Relaxed structures from a DFT study of S at the Σ3 (112)[1-10] symmetric tilt grain boundary in bcc W

They can include metastable forms and reference structures, such as a clean host or a free molecule. Learned potentials proposed many of the starting structures, and made any amorphous part.

A periodic cell (1 S and 119 W atoms), relaxed in r2SCAN with the first 18 atoms held:
120
Lattice="8.9633 0 0 4.4816 8.2333 0 0 0 26.0521" pbc="T T T"
W 4.482 0.479 0
W 8.963 0.479 0
W 4.482 3.223 0
W 8.963 3.223 0
W 4.482 5.967 0
W 8.963 5.967 0
W 2.241 2.288 1.37
W 6.722 2.288 1.37
W 6.722 5.033 1.37
W 11.204 5.033 1.37
W 6.722 7.777 1.37
W 11.204 7.777 1.37
W 2.241 2.288 24.682
W 6.722 2.288 24.682
W 6.722 5.033 24.682
W 11.204 5.033 24.682
W 6.722 7.777 24.682
W 11.204 7.777 24.682
W 4.48 1.38 2.635
W 8.963 1.381 2.636
W 4.48 4.125 2.636
W 8.961 4.125 2.634
W 4.479 6.869 2.636
W 8.962 6.869 2.634
W 2.237 0.449 3.937
W 6.718 0.452 3.934
W 2.238 3.196 3.935
W 6.719 3.196 3.935
W 6.72 5.941 3.937
W 11.2 5.94 3.934
W 4.477 2.283 5.223
W 8.957 2.285 5.221
W 4.48 5.03 5.226
W 8.956 5.032 5.222
W 4.477 7.774 5.227
W 8.957 7.776 5.226
W 2.236 1.37 6.518
W 6.716 1.371 6.522
W 6.714 4.117 6.523
W 11.201 4.117 6.522
W 6.717 6.867 6.53
W 11.198 6.86 6.517
W 4.472 0.464 7.828
W 8.958 0.459 7.824
W 4.481 3.203 7.816
W 8.954 3.21 7.805
W 4.479 5.95 7.816
W 8.955 5.948 7.813
W 2.212 2.315 9.089
W 6.732 2.289 9.105
W 6.713 5.041 9.108
W 11.2 5.043 9.1
W 11.193 7.773 9.099
W 6.708 7.803 9.153
W 4.47 1.356 10.421
W 8.954 1.356 10.395
W 4.477 4.088 10.398
W 8.959 4.093 10.399
W 4.451 6.843 10.404
W 8.988 6.811 10.4
S 2.685 0.189 11.617
W 6.729 0.45 11.646
W 2.24 3.166 11.648
W 6.721 3.215 11.657
W 11.207 5.878 11.667
W 6.716 5.954 11.662
W 4.543 2.312 13.048
W 8.934 2.269 13.002
W 4.497 5.015 13.034
W 8.962 4.992 13.037
W 4.442 7.747 13.035
W 9.051 7.73 13.037
W 2.241 0.484 14.251
W 6.749 0.459 14.394
W 2.253 3.214 14.372
W 6.729 3.197 14.398
W 6.73 5.949 14.392
W 11.211 5.958 14.404
W 4.488 1.364 15.646
W 8.983 1.372 15.646
W 4.498 6.861 15.648
W 8.966 6.861 15.65
W 4.489 4.117 15.661
W 8.973 4.113 15.656
W 2.25 2.287 16.917
W 6.73 2.292 16.947
W 11.212 5.042 16.95
W 6.729 7.788 16.91
W 6.731 5.039 16.954
W 11.214 7.786 16.95
W 4.486 0.464 18.23
W 8.973 0.467 18.229
W 4.486 3.208 18.235
W 8.974 3.209 18.236
W 4.49 5.956 18.237
W 8.969 5.955 18.238
W 2.247 1.372 19.526
W 6.728 1.375 19.532
W 2.246 4.115 19.526
W 6.728 4.119 19.53
W 6.727 6.867 19.527
W 11.21 6.864 19.534
W 4.484 2.286 20.829
W 8.967 2.286 20.828
W 4.485 5.032 20.83
W 8.966 5.032 20.83
W 4.485 7.776 20.829
W 8.966 7.776 20.829
W 2.242 0.453 22.116
W 6.724 0.452 22.119
W 2.242 3.197 22.117
W 6.724 3.197 22.118
W 6.724 5.941 22.115
W 11.206 5.94 22.117
W 4.482 1.382 23.416
W 8.964 1.381 23.417
W 4.482 4.125 23.418
W 8.963 4.125 23.417
W 4.483 6.87 23.418
W 8.963 6.87 23.417

A periodic cell (1 S and 119 W atoms), relaxed in r2SCAN with the first 18 atoms held:
120
Lattice="8.9633 0 0 4.4816 8.2333 0 0 0 26.0521" pbc="T T T"
W 4.482 0.479 0
W 8.963 0.479 0
W 4.482 3.223 0
W 8.963 3.223 0
W 4.482 5.967 0
W 8.963 5.967 0
W 2.241 2.288 1.37
W 6.722 2.288 1.37
W 6.722 5.033 1.37
W 11.204 5.033 1.37
W 6.722 7.777 1.37
W 11.204 7.777 1.37
W 2.241 2.288 24.682
W 6.722 2.288 24.682
W 6.722 5.033 24.682
W 11.204 5.033 24.682
W 6.722 7.777 24.682
W 11.204 7.777 24.682
W 4.482 1.377 2.633
W 8.964 1.377 2.635
W 4.482 4.122 2.633
W 8.963 4.122 2.633
W 4.482 6.866 2.634
W 8.963 6.866 2.632
W 2.241 0.447 3.931
W 6.722 0.447 3.931
W 2.242 3.191 3.931
W 6.722 3.191 3.931
W 6.722 5.936 3.931
W 11.205 5.936 3.932
W 4.482 2.278 5.22
W 8.963 2.275 5.218
W 4.482 5.021 5.22
W 8.964 5.023 5.219
W 4.482 7.767 5.222
W 8.964 7.767 5.218
W 2.244 1.365 6.518
W 6.723 1.365 6.518
W 2.245 4.109 6.513
W 6.721 4.109 6.513
W 6.718 6.854 6.514
W 11.211 6.855 6.513
W 4.484 0.449 7.808
W 8.966 0.457 7.825
W 4.484 3.194 7.82
W 8.966 3.192 7.801
W 4.484 5.937 7.821
W 8.965 5.941 7.809
W 2.242 2.281 9.103
W 6.726 2.28 9.104
W 6.725 5.027 9.091
W 11.207 5.029 9.09
W 6.722 7.769 9.1
W 11.209 7.769 9.099
W 4.484 1.343 10.394
W 8.966 1.368 10.426
W 4.485 4.079 10.42
W 8.966 4.099 10.351
W 4.484 6.835 10.403
W 8.966 6.843 10.39
W 2.244 0.423 11.658
W 6.726 0.42 11.655
W 2.234 3.161 11.651
W 6.741 3.156 11.655
W 6.735 5.913 11.653
W 11.197 5.912 11.653
W 4.484 2.241 13.024
W 4.484 5.036 13.033
W 8.964 5.01 13.016
W 4.482 7.734 13.026
W 8.965 7.737 13.017
S 8.95 2.62 13.416
W 2.269 0.422 14.37
W 6.696 0.422 14.371
W 2.253 3.203 14.402
W 6.706 3.206 14.408
W 6.726 5.947 14.398
W 11.201 5.945 14.398
W 8.963 1.392 15.587
W 4.482 1.375 15.657
W 4.48 4.117 15.651
W 8.963 4.153 15.696
W 4.482 6.865 15.652
W 8.964 6.869 15.662
W 2.241 2.298 16.944
W 6.723 2.298 16.946
W 6.716 7.797 16.948
W 11.212 7.797 16.948
W 6.72 5.052 16.963
W 11.207 5.052 16.962
W 4.482 0.469 18.242
W 8.964 0.473 18.235
W 4.482 3.214 18.238
W 8.964 3.209 18.241
W 4.482 5.96 18.234
W 8.964 5.962 18.238
W 2.24 1.38 19.533
W 6.723 1.38 19.534
W 6.721 4.125 19.537
W 11.204 4.124 19.536
W 6.72 6.871 19.538
W 11.206 6.871 19.539
W 4.481 2.291 20.832
W 8.962 2.289 20.835
W 4.481 5.036 20.833
W 8.962 5.034 20.832
W 4.481 7.78 20.831
W 8.962 7.78 20.832
W 2.24 0.456 22.12
W 6.722 0.456 22.12
W 2.24 3.2 22.121
W 6.722 3.2 22.122
W 6.721 5.945 22.121
W 11.204 5.944 22.12
W 4.481 1.382 23.418
W 8.963 1.382 23.418
W 4.481 4.127 23.419
W 8.963 4.128 23.419
W 4.481 6.872 23.419
W 8.963 6.871 23.419

A periodic cell (1 S and 119 W atoms), relaxed in r2SCAN with the first 18 atoms held:
120
Lattice="8.9633 0 0 4.4816 8.2333 0 0 0 26.0521" pbc="T T T"
W 4.482 0.479 0
W 8.963 0.479 0
W 4.482 3.223 0
W 8.963 3.223 0
W 4.482 5.967 0
W 8.963 5.967 0
W 2.241 2.288 1.37
W 6.722 2.288 1.37
W 6.722 5.033 1.37
W 11.204 5.033 1.37
W 6.722 7.777 1.37
W 11.204 7.777 1.37
W 2.241 2.288 24.682
W 6.722 2.288 24.682
W 6.722 5.033 24.682
W 11.204 5.033 24.682
W 6.722 7.777 24.682
W 11.204 7.777 24.682
W 4.482 1.388 2.635
W 8.963 1.385 2.636
W 4.482 4.13 2.634
W 8.964 4.133 2.635
W 4.481 6.874 2.634
W 8.964 6.876 2.634
W 2.24 0.469 3.934
W 6.724 0.468 3.934
W 2.242 3.211 3.93
W 6.721 3.211 3.93
W 6.718 5.957 3.93
W 11.21 5.957 3.93
W 4.482 2.303 5.224
W 8.964 2.308 5.214
W 4.482 5.048 5.226
W 8.963 5.041 5.225
W 4.482 7.799 5.235
W 8.963 7.79 5.215
W 2.242 1.405 6.516
W 6.724 1.405 6.517
W 6.727 4.145 6.509
W 11.203 4.145 6.51
W 6.73 6.881 6.503
W 11.198 6.881 6.503
W 4.483 0.483 7.802
W 8.965 0.477 7.795
W 4.484 3.234 7.821
W 8.966 3.226 7.829
W 4.484 5.98 7.812
W 8.965 5.982 7.811
W 2.253 2.334 9.101
W 6.716 2.333 9.101
W 6.727 5.071 9.095
W 11.204 5.07 9.096
W 6.743 7.814 9.06
W 11.188 7.814 9.06
W 4.483 1.415 10.39
W 4.484 4.173 10.396
W 8.965 4.158 10.399
W 4.484 6.918 10.385
W 8.965 6.885 10.403
S 8.963 1.099 10.895
W 2.238 0.539 11.639
W 6.728 0.538 11.64
W 2.271 3.314 11.647
W 6.697 3.312 11.646
W 6.715 6.035 11.657
W 11.215 6.035 11.657
W 4.484 2.245 13.039
W 8.964 2.276 13.034
W 4.484 4.986 13.044
W 8.965 4.999 13.032
W 8.965 7.746 13.028
W 4.483 7.696 13.097
W 2.242 0.401 14.381
W 6.725 0.402 14.382
W 2.24 3.142 14.391
W 6.727 3.142 14.392
W 6.732 5.881 14.394
W 11.197 5.88 14.394
W 4.483 1.32 15.655
W 8.965 1.32 15.66
W 4.483 4.065 15.661
W 8.965 4.066 15.662
W 4.483 6.814 15.653
W 8.965 6.816 15.655
W 2.241 2.252 16.951
W 6.726 2.253 16.951
W 6.722 4.998 16.955
W 11.208 4.998 16.955
W 6.723 7.742 16.952
W 11.206 7.742 16.952
W 4.483 0.429 18.241
W 8.965 0.427 18.242
W 4.484 3.171 18.244
W 8.965 3.173 18.242
W 4.483 5.916 18.249
W 8.964 5.916 18.243
W 2.241 1.346 19.538
W 6.723 1.346 19.537
W 2.24 4.09 19.538
W 6.724 4.09 19.538
W 6.723 6.835 19.538
W 11.204 6.835 19.538
W 4.481 2.265 20.836
W 8.963 2.264 20.836
W 4.481 5.01 20.835
W 8.963 5.009 20.836
W 4.481 7.753 20.838
W 8.963 7.753 20.836
W 2.24 0.437 22.122
W 6.721 0.438 22.122
W 2.241 3.182 22.122
W 6.721 3.182 22.122
W 6.722 5.926 22.122
W 11.203 5.926 22.122
W 4.481 1.372 23.42
W 8.963 1.374 23.42
W 4.481 4.117 23.421
W 8.963 4.117 23.422
W 4.481 6.861 23.419
W 8.963 6.862 23.42

A periodic cell (1 S and 120 W atoms), relaxed in r2SCAN with the first 18 atoms held:
121
Lattice="8.9633 0 0 4.4816 8.2333 0 0 0 26.0521" pbc="T T T"
W 4.482 0.479 0
W 8.963 0.479 0
W 4.482 3.223 0
W 8.963 3.223 0
W 4.482 5.967 0
W 8.963 5.967 0
W 2.241 2.288 1.37
W 6.722 2.288 1.37
W 6.722 5.033 1.37
W 11.204 5.033 1.37
W 6.722 7.777 1.37
W 11.204 7.777 1.37
W 2.241 2.288 24.682
W 6.722 2.288 24.682
W 6.722 5.033 24.682
W 11.204 5.033 24.682
W 6.722 7.777 24.682
W 11.204 7.777 24.682
W 4.482 1.379 2.621
W 8.963 1.379 2.622
W 4.481 4.123 2.621
W 8.963 4.123 2.621
W 4.481 6.867 2.621
W 8.963 6.867 2.621
W 6.722 0.449 3.915
W 2.24 0.451 3.914
W 2.24 3.194 3.914
W 6.722 3.193 3.915
W 6.721 5.937 3.913
W 11.203 5.937 3.916
W 4.481 2.281 5.195
W 8.963 2.282 5.198
W 4.479 5.025 5.197
W 8.964 5.025 5.198
W 4.479 7.771 5.196
W 8.965 7.769 5.192
W 2.242 1.371 6.481
W 6.727 1.372 6.487
W 2.239 4.113 6.492
W 6.723 4.113 6.486
W 6.72 6.855 6.471
W 11.205 6.86 6.49
W 4.492 0.454 7.767
W 8.965 0.462 7.788
W 4.479 3.205 7.774
W 8.966 3.205 7.789
W 4.477 5.948 7.778
W 8.968 5.943 7.777
W 6.73 7.751 9.001
W 2.238 2.279 9.068
W 6.724 2.294 9.059
W 6.718 5.037 9.053
W 11.202 5.042 9.062
W 11.213 7.783 9.07
W 4.509 1.379 10.33
W 4.448 4.135 10.345
W 8.96 1.376 10.372
W 8.939 4.118 10.373
W 8.995 6.832 10.352
W 4.485 6.87 10.373
W 2.412 0.304 11.459
W 6.726 0.472 11.63
W 2.224 3.278 11.582
W 6.582 3.262 11.602
W 6.714 5.932 11.644
W 11.209 5.98 11.647
S 1.513 1.575 13.025
W 4.45 2.261 13.026
W 8.484 2.453 13.028
W 4.441 5.029 13.026
W 8.936 5.087 13.026
W 4.494 7.794 13.025
W 9.042 7.753 13.026
W 6.725 0.475 14.422
W 6.579 3.265 14.449
W 6.714 5.935 14.408
W 11.209 5.982 14.405
W 2.223 3.279 14.468
W 2.412 0.306 14.593
W 4.509 1.381 15.722
W 8.96 1.378 15.679
W 4.447 4.136 15.707
W 8.938 4.12 15.679
W 8.995 6.833 15.7
W 4.484 6.872 15.678
W 2.238 2.281 16.985
W 6.724 2.295 16.994
W 6.717 5.038 16.999
W 11.202 5.043 16.99
W 11.213 7.785 16.982
W 6.73 7.752 17.051
W 4.491 0.455 18.285
W 8.964 0.462 18.264
W 4.479 3.206 18.278
W 8.966 3.205 18.263
W 4.476 5.949 18.274
W 8.969 5.943 18.275
W 2.241 1.371 19.571
W 6.726 1.373 19.565
W 2.239 4.113 19.56
W 6.722 4.114 19.566
W 6.719 6.856 19.58
W 11.205 6.86 19.561
W 4.481 2.281 20.858
W 8.963 2.282 20.854
W 4.479 5.026 20.855
W 8.964 5.025 20.854
W 4.479 7.772 20.855
W 8.965 7.769 20.86
W 6.722 0.449 22.137
W 2.239 0.451 22.138
W 2.239 3.195 22.138
W 6.722 3.194 22.137
W 6.721 5.937 22.139
W 11.203 5.937 22.136
W 4.482 1.379 23.431
W 8.962 1.38 23.43
W 4.481 4.123 23.431
W 8.963 4.123 23.43
W 4.481 6.868 23.431
W 8.963 6.867 23.431

A slab (1 S and 120 W atoms), relaxed in r2SCAN with the first 18 atoms held:
121
Lattice="8.9633 0 0 4.4816 8.2333 0 0 0 37.33" pbc="T T F"
W 2.239 2.252 17.942
W 6.721 2.252 17.942
W 6.721 4.997 17.942
W 11.203 4.997 17.942
W 6.721 7.741 17.942
W 11.203 7.741 17.942
W 4.48 0.487 19.323
W 8.961 0.487 19.323
W 4.48 3.231 19.323
W 8.962 3.231 19.323
W 4.48 5.976 19.323
W 8.962 5.976 19.323
W 2.239 2.33 20.679
W 6.721 2.33 20.679
W 6.721 5.074 20.679
W 11.203 5.074 20.679
W 6.721 7.819 20.679
W 11.203 7.819 20.679
W 4.489 2.187 6.504
W 8.971 2.187 6.504
W 4.489 4.932 6.504
W 8.971 4.932 6.504
W 4.489 7.676 6.504
W 8.971 7.676 6.504
W 2.247 0.419 7.602
W 6.729 0.419 7.602
W 2.247 3.164 7.601
W 6.729 3.164 7.601
W 6.729 5.908 7.601
W 11.211 5.908 7.601
W 4.487 1.376 8.912
W 8.969 1.376 8.912
W 4.487 4.12 8.913
W 8.969 4.12 8.913
W 4.487 6.865 8.913
W 8.969 6.865 8.913
W 2.244 2.275 10.197
W 6.726 2.275 10.196
W 6.726 5.02 10.196
W 11.208 5.02 10.196
W 6.726 7.764 10.196
W 11.208 7.764 10.196
W 4.485 0.434 11.521
W 8.966 0.434 11.521
W 4.485 3.179 11.521
W 8.966 3.179 11.521
W 4.485 5.923 11.521
W 8.966 5.923 11.521
W 2.243 1.34 12.796
W 6.724 1.34 12.796
W 2.243 4.085 12.797
W 6.724 4.085 12.796
W 6.724 6.829 12.796
W 11.206 6.829 12.796
W 4.482 2.264 14.096
W 8.964 2.264 14.096
W 4.482 5.009 14.096
W 8.964 5.009 14.096
W 4.483 7.753 14.096
W 8.964 7.753 14.096
W 2.241 0.425 15.376
W 6.723 0.425 15.376
W 2.241 3.17 15.376
W 6.723 3.17 15.376
W 6.723 5.914 15.376
W 11.204 5.914 15.376
W 4.481 1.354 16.684
W 8.963 1.354 16.684
W 4.481 4.098 16.684
W 8.963 4.098 16.684
W 4.481 6.843 16.684
W 8.963 6.843 16.684
W 4.481 1.415 21.954
W 8.963 1.415 21.955
W 4.48 4.159 21.954
W 8.963 4.159 21.955
W 4.481 6.904 21.953
W 8.963 6.904 21.953
W 2.24 0.492 23.25
W 6.722 0.493 23.247
W 2.24 3.239 23.249
W 6.721 3.237 23.248
W 6.721 5.982 23.244
W 11.203 5.982 23.248
W 4.481 2.314 24.536
W 8.963 2.314 24.535
W 4.482 5.06 24.535
W 8.961 5.06 24.535
W 4.482 7.804 24.535
W 8.961 7.804 24.534
W 2.241 1.418 25.818
W 6.723 1.41 25.815
W 6.722 4.154 25.814
W 11.204 4.152 25.816
W 6.723 6.903 25.823
W 11.204 6.896 25.811
W 4.48 0.5 27.139
W 8.965 0.501 27.139
W 4.476 3.249 27.14
W 8.969 3.249 27.14
W 4.477 5.988 27.137
W 8.968 5.988 27.137
W 2.242 2.329 28.434
W 6.723 2.35 28.415
W 6.724 5.092 28.412
W 11.205 5.089 28.424
W 6.724 7.813 28.39
W 11.205 7.837 28.416
W 4.467 1.389 29.712
W 8.98 1.388 29.71
W 4.478 4.134 29.741
W 8.97 4.133 29.742
W 4.499 6.888 29.721
W 8.948 6.889 29.721
W 6.725 0.433 30.808
W 6.724 3.139 30.82
W 6.724 5.913 30.817
W 11.206 5.925 30.822
W 2.243 0.415 30.937
W 2.244 3.208 30.914
S 2.246 1.796 32.808

A slab (1 S and 120 W atoms), relaxed in r2SCAN with the first 18 atoms held:
121
Lattice="8.9633 0 0 4.4816 8.2333 0 0 0 37.33" pbc="T T F"
W 2.239 2.252 17.942
W 6.721 2.252 17.942
W 6.721 4.997 17.942
W 11.203 4.997 17.942
W 6.721 7.741 17.942
W 11.203 7.741 17.942
W 4.48 0.487 19.323
W 8.961 0.487 19.323
W 4.48 3.231 19.323
W 8.962 3.231 19.323
W 4.48 5.976 19.323
W 8.962 5.976 19.323
W 2.239 2.33 20.679
W 6.721 2.33 20.679
W 6.721 5.074 20.679
W 11.203 5.074 20.679
W 6.721 7.819 20.679
W 11.203 7.819 20.679
W 4.489 2.188 6.504
W 8.971 2.188 6.504
W 4.489 4.933 6.504
W 8.971 4.933 6.504
W 4.49 7.677 6.504
W 8.971 7.677 6.504
W 2.247 0.42 7.601
W 6.729 0.42 7.601
W 2.247 3.165 7.601
W 6.729 3.165 7.601
W 6.729 5.909 7.601
W 11.211 5.909 7.601
W 4.487 1.377 8.912
W 8.969 1.377 8.912
W 4.487 4.121 8.912
W 8.969 4.121 8.912
W 4.487 6.865 8.912
W 8.969 6.865 8.912
W 2.245 2.276 10.196
W 6.726 2.276 10.196
W 6.726 5.021 10.196
W 11.208 5.021 10.196
W 6.726 7.765 10.196
W 11.208 7.765 10.196
W 4.485 0.435 11.521
W 8.967 0.435 11.521
W 4.485 3.18 11.521
W 8.966 3.18 11.521
W 4.485 5.924 11.521
W 8.967 5.924 11.521
W 2.243 1.341 12.796
W 6.724 1.341 12.796
W 2.243 4.085 12.796
W 6.724 4.085 12.796
W 6.724 6.83 12.796
W 11.206 6.83 12.796
W 4.482 2.265 14.096
W 8.964 2.265 14.096
W 4.482 5.009 14.095
W 8.964 5.009 14.095
W 4.483 7.754 14.095
W 8.964 7.754 14.095
W 2.241 0.426 15.376
W 6.723 0.426 15.376
W 2.241 3.17 15.376
W 6.723 3.17 15.376
W 6.723 5.915 15.376
W 11.204 5.915 15.376
W 4.481 1.354 16.684
W 8.963 1.354 16.684
W 4.481 4.098 16.685
W 8.963 4.098 16.684
W 4.481 6.843 16.684
W 8.963 6.843 16.684
W 4.481 1.416 21.953
W 8.963 1.415 21.954
W 4.48 4.16 21.955
W 8.962 4.16 21.954
W 4.481 6.904 21.953
W 8.962 6.904 21.952
W 2.24 0.494 23.248
W 6.722 0.493 23.246
W 2.24 3.238 23.248
W 6.721 3.238 23.249
W 6.722 5.983 23.249
W 11.203 5.984 23.248
W 4.483 2.316 24.535
W 8.962 2.316 24.534
W 4.48 5.061 24.535
W 8.962 5.059 24.534
W 4.482 7.804 24.536
W 8.962 7.805 24.535
W 2.24 1.411 25.816
W 6.726 1.41 25.817
W 6.723 4.158 25.819
W 11.203 4.156 25.814
W 6.723 6.895 25.815
W 11.204 6.897 25.812
W 4.478 0.506 27.138
W 8.97 0.504 27.134
W 8.962 3.25 27.141
W 4.48 3.251 27.132
W 4.484 5.986 27.139
W 8.961 5.992 27.14
W 6.718 2.337 28.401
W 2.247 2.363 28.421
W 6.724 5.087 28.435
W 11.21 5.095 28.428
W 6.732 7.836 28.415
W 11.206 7.837 28.406
W 4.494 1.389 29.717
W 8.984 1.407 29.732
W 8.944 4.14 29.738
W 4.476 6.921 29.723
W 8.988 6.889 29.744
W 4.474 4.129 29.763
W 2.267 0.423 30.82
W 6.743 0.412 30.823
W 2.227 3.169 30.836
W 11.196 5.916 30.83
W 6.699 5.975 30.846
W 6.751 3.071 30.868
S 5.343 4.476 32.193

A slab (1 S and 120 W atoms), relaxed in r2SCAN with the first 18 atoms held:
121
Lattice="8.9633 0 0 4.4816 8.2333 0 0 0 37.33" pbc="T T F"
W 2.239 2.252 17.942
W 6.721 2.252 17.942
W 6.721 4.997 17.942
W 11.203 4.997 17.942
W 6.721 7.741 17.942
W 11.203 7.741 17.942
W 4.48 0.487 19.323
W 8.961 0.487 19.323
W 4.48 3.231 19.323
W 8.962 3.231 19.323
W 4.48 5.976 19.323
W 8.962 5.976 19.323
W 2.239 2.33 20.679
W 6.721 2.33 20.679
W 6.721 5.074 20.679
W 11.203 5.074 20.679
W 6.721 7.819 20.679
W 11.203 7.819 20.679
W 4.489 2.188 6.504
W 8.971 2.188 6.504
W 4.489 4.932 6.504
W 8.971 4.932 6.504
W 4.489 7.676 6.504
W 8.971 7.676 6.504
W 2.247 0.42 7.601
W 6.729 0.42 7.601
W 2.247 3.164 7.601
W 6.729 3.164 7.601
W 6.729 5.909 7.601
W 11.211 5.909 7.601
W 4.487 1.376 8.912
W 8.969 1.377 8.912
W 4.487 4.121 8.912
W 8.969 4.121 8.912
W 4.487 6.865 8.912
W 8.969 6.865 8.912
W 2.244 2.276 10.196
W 6.726 2.276 10.196
W 6.726 5.02 10.196
W 11.208 5.02 10.196
W 6.726 7.765 10.196
W 11.208 7.765 10.196
W 4.485 0.435 11.521
W 8.966 0.435 11.521
W 4.485 3.179 11.521
W 8.966 3.179 11.521
W 4.485 5.924 11.521
W 8.966 5.924 11.521
W 2.243 1.341 12.796
W 6.724 1.341 12.796
W 2.243 4.085 12.796
W 6.724 4.085 12.796
W 6.724 6.829 12.796
W 11.206 6.829 12.796
W 4.482 2.265 14.095
W 8.964 2.265 14.095
W 4.482 5.009 14.095
W 8.964 5.009 14.095
W 4.482 7.754 14.095
W 8.964 7.754 14.095
W 2.241 0.426 15.376
W 6.723 0.426 15.376
W 2.241 3.17 15.376
W 6.723 3.17 15.376
W 6.723 5.915 15.376
W 11.204 5.915 15.376
W 4.481 1.354 16.684
W 8.963 1.354 16.684
W 4.481 4.098 16.684
W 8.963 4.099 16.684
W 4.481 6.843 16.684
W 8.963 6.843 16.684
W 4.48 1.415 21.954
W 8.962 1.416 21.954
W 4.481 4.16 21.954
W 8.962 4.16 21.953
W 4.481 6.905 21.953
W 8.962 6.904 21.955
W 2.24 0.494 23.247
W 6.72 0.494 23.247
W 2.238 3.238 23.249
W 6.721 3.238 23.249
W 6.721 5.982 23.248
W 11.201 5.982 23.248
W 4.48 2.315 24.535
W 8.961 2.316 24.532
W 4.48 5.06 24.533
W 8.962 5.059 24.537
W 4.48 7.805 24.532
W 8.961 7.805 24.536
W 2.239 1.411 25.818
W 6.721 1.411 25.818
W 6.722 4.154 25.816
W 11.202 4.154 25.816
W 6.724 6.897 25.814
W 11.2 6.898 25.814
W 4.48 0.508 27.141
W 8.962 0.5 27.123
W 4.481 3.247 27.138
W 8.961 3.25 27.143
W 4.48 5.994 27.135
W 8.962 5.994 27.142
W 2.238 2.353 28.422
W 6.723 2.352 28.422
W 6.712 5.093 28.422
W 11.212 5.092 28.422
W 6.726 7.841 28.419
W 11.197 7.842 28.419
W 8.962 1.349 29.705
W 8.961 4.176 29.732
W 4.48 6.884 29.731
W 8.961 6.897 29.746
W 4.479 1.421 29.75
W 4.482 4.141 29.754
W 2.264 0.38 30.835
W 6.696 0.378 30.835
W 2.226 3.183 30.845
W 6.738 3.182 30.846
W 6.698 5.925 30.831
W 11.227 5.925 30.829
S 8.964 2.751 31.857

A slab (1 S and 119 W atoms), relaxed in r2SCAN with the first 18 atoms held:
120
Lattice="8.9633 0 0 4.4816 8.2333 0 0 0 37.33" pbc="T T F"
W 2.239 2.252 17.942
W 6.721 2.252 17.942
W 6.721 4.997 17.942
W 11.203 4.997 17.942
W 6.721 7.741 17.942
W 11.203 7.741 17.942
W 4.48 0.487 19.323
W 8.961 0.487 19.323
W 4.48 3.231 19.323
W 8.962 3.231 19.323
W 4.48 5.976 19.323
W 8.962 5.976 19.323
W 2.239 2.33 20.679
W 6.721 2.33 20.679
W 6.721 5.074 20.679
W 11.203 5.074 20.679
W 6.721 7.819 20.679
W 11.203 7.819 20.679
W 4.488 2.192 6.504
W 8.969 2.192 6.504
W 4.488 4.936 6.504
W 8.969 4.936 6.504
W 4.488 7.681 6.504
W 8.969 7.681 6.504
W 2.246 0.423 7.602
W 6.727 0.424 7.602
W 2.246 3.168 7.602
W 6.727 3.168 7.602
W 6.727 5.912 7.602
W 11.209 5.912 7.602
W 4.485 1.38 8.913
W 8.967 1.38 8.913
W 4.485 4.124 8.913
W 8.967 4.124 8.913
W 4.485 6.869 8.913
W 8.967 6.869 8.913
W 2.243 2.279 10.197
W 6.725 2.279 10.196
W 6.725 5.023 10.196
W 11.206 5.023 10.197
W 6.725 7.768 10.196
W 11.206 7.768 10.196
W 4.483 0.438 11.521
W 8.965 0.438 11.521
W 4.483 3.182 11.521
W 8.965 3.182 11.521
W 4.483 5.926 11.521
W 8.965 5.926 11.521
W 2.242 1.343 12.796
W 6.723 1.343 12.796
W 2.242 4.087 12.796
W 6.723 4.087 12.797
W 6.723 6.832 12.797
W 11.205 6.832 12.796
W 4.482 2.267 14.096
W 8.963 2.266 14.096
W 4.482 5.011 14.096
W 8.963 5.011 14.096
W 4.482 7.755 14.096
W 8.963 7.755 14.096
W 2.24 0.427 15.376
W 6.722 0.427 15.376
W 2.24 3.171 15.376
W 6.722 3.171 15.376
W 6.722 5.915 15.376
W 11.204 5.916 15.376
W 4.481 1.355 16.685
W 8.963 1.355 16.685
W 4.481 4.099 16.685
W 8.962 4.099 16.685
W 4.481 6.844 16.684
W 8.963 6.844 16.684
W 4.48 1.417 21.955
W 8.961 1.417 21.955
W 4.479 4.162 21.954
W 8.962 4.162 21.954
W 4.479 6.907 21.953
W 8.962 6.907 21.953
W 2.237 0.493 23.248
W 6.719 0.498 23.249
W 2.238 3.242 23.247
W 6.719 3.241 23.246
W 6.719 5.987 23.244
W 11.201 5.987 23.25
W 4.478 2.321 24.532
W 8.959 2.321 24.533
W 4.48 5.068 24.532
W 8.956 5.068 24.532
W 4.478 7.81 24.539
W 8.959 7.81 24.538
W 2.237 1.414 25.803
W 6.718 1.415 25.818
W 6.718 4.162 25.815
W 11.2 4.164 25.818
W 6.718 6.905 25.824
W 11.199 6.908 25.813
W 4.467 0.519 27.148
W 8.967 0.518 27.148
W 4.484 3.263 27.127
W 8.951 3.264 27.127
W 4.479 6.011 27.143
W 8.955 6.012 27.142
W 6.717 2.341 28.421
W 2.235 2.379 28.364
W 6.717 5.091 28.42
W 11.198 5.117 28.428
W 6.717 7.86 28.432
W 11.198 7.851 28.42
W 4.472 4.125 29.727
W 8.96 4.125 29.727
W 4.462 6.864 29.727
W 8.969 6.865 29.729
W 4.439 1.397 29.758
W 8.993 1.398 29.756
W 6.717 0.428 30.812
W 2.234 3.095 30.759
W 6.716 3.138 30.824
W 6.715 5.858 30.798
W 11.198 5.914 30.817
S 2.236 0.369 30.854
